DFT results

Crystal & Case & Method & Remark & Result \\
\hline
amorphous In-Ga-Zn oxide (In:Ga:Zn = 2:1:2) & In atom (bonded to 6 O; to 5 O without the defect; 3.02 Å from the defect) at an O vacancy (charge +2; the missing O was bonded to 3 In; nearest metals In at 2.2 Å, In at 2.9 Å, In at 3.0 Å, Zn at 3.1 Å and Ga at 3.6 Å) & HSE06 on r2SCAN geometries & such values missed their lab check, which had only other elements; a learned potential made the glass & quadrupole coupling C_Q of ¹¹⁵In -329 MHz \\
α-quartz silicon dioxide & C interstitial ($\mathrm{C_{i}}$), overall spin moment 0 μB when the defect charge is +2, 1 μB when it is +1 & r2SCAN meta-GGA & the same atoms are lower as another defect; a lower electronic state was found; one charge is never the lowest (negative U); other motions may carry the capture; the carrier changes its orbital on the way; one vibration describes it poorly; such barriers missed their lab check, and real ones can be far lower & Marcus capture barrier (electron capture at charge +2) 0.27 eV \\
amorphous InGaZnO4 of low density (4.75 g/cm³) & O atom (bonded to 1 In and 2 Ga at 1.86 to 2.23 Å), defect-free, quenched sample 2 & r2SCAN with semicore states & such values missed their lab check; a learned potential made the glass & quadrupole coupling C_Q of ¹⁷O 4.14 MHz \\
wurtzite Al$_{0.67}$Sc$_{0.33}$N(0001) capacitor with short-circuited Al(111) electrodes & 8 cation planes thick, ordered alloy with zigzag chains of the rarer cation, fcc Al strained to fit the film, abrupt single-domain model, with 1 N removed and 1 O added for each outermost cation at its top interface, polarized away from the top interface & RPBE on r2SCAN+rVV10 geometries & not checked against measurements; an electrode reconstructed in the reference capacitor; includes any change in the interface's reconstruction & energy change from the stoichiometric interface (relative to N2 and O2 at 0 K, uncorrected) -2.45 eV per N replaced \\
SiCl(a) + H(a) → HCl(a) + Si(a) on Ir(111) & - & harmonic transition-state theory on rev-vdW-DF2 & this method missed its lab check on barriers & log10 of the forward rate constant in s⁻¹ (200 °C, per site at unit coverages) -5.5; log10 of the forward rate constant in s⁻¹ (300 °C, per site at unit coverages) -2.3; log10 of the forward rate constant in s⁻¹ (400 °C, per site at unit coverages) 0.0; log10 of the backward rate constant in s⁻¹ (300 °C, per site at unit coverages) 11.1 \\
thermal ALD of Mo on Mo(110) using CpMo(CO)3H followed by O$_3$ & doses: 10 Pa for 2 s then 100 Pa for 10 s, with 5 s purges & a mean-field microkinetic model on r2SCAN+rVV10//rev-vdW-DF2 (worse than guessing on published processes) & this model missed its lab check; the model has no sink for the precursor's carbon, so any that stays limits growth; saturation is unsure, as dense layers rebuild the surface; no growth of Mo, with solid MoO2 favoured; that may be false, as this functional puts deposition too far uphill & net Mo growth per cycle (100 °C) 0.00 atoms/nm²; net Mo growth per cycle (200 °C) 0.00 atoms/nm² \\
decomposition of adsorbed Si(CH$_3$)$_3$ to adsorbed Si(CH$_3$)$_2$ and adsorbed CH$_3$ on the Ru(0001) surface & - & harmonic transition-state theory on r2SCAN+rVV10//rev-vdW-DF2 & the same calculation in rev-vdW-DF2 missed its lab check on barriers & log10 of the forward rate constant in s⁻¹ (200 °C) 10.9; log10 of the forward rate constant in s⁻¹ (300 °C) 11.2; log10 of the forward rate constant in s⁻¹ (400 °C) 11.4; log10 of the backward rate constant in s⁻¹ (300 °C, per site at unit coverages) 5.7 \\
CH$_3$CH$_2$CH$_2$CH* → CH$_3$CH$_2$CH$_2$C* + H* on Al/Ni-terminated NiAl(110) & - & harmonic transition-state theory on r2SCAN+rVV10//rev-vdW-DF2 & the same calculation in rev-vdW-DF2 missed its lab check on barriers & log10 of the forward rate constant in s⁻¹ (200 °C) 11.0; log10 of the forward rate constant in s⁻¹ (300 °C) 11.5; log10 of the forward rate constant in s⁻¹ (400 °C) 11.8; log10 of the backward rate constant in s⁻¹ (300 °C, per site at unit coverages) 6.9 \\